We ran r²SCAN+rVV10 on the reaction B2H6(g) → BH3* + BH3(g) (dissociative adsorption) at two neighbouring top atoms (bare Si and bare Si) on otherwise hydrogen-terminated Si(111) surface (surface cell area 1.15 nm²) (remark: not checked against measurements) and found that its energy of adsorption before reaction, with negative values for bound states is -0.27 eV and its energy of the separated products relative to the separated reactants is 0.88 eV.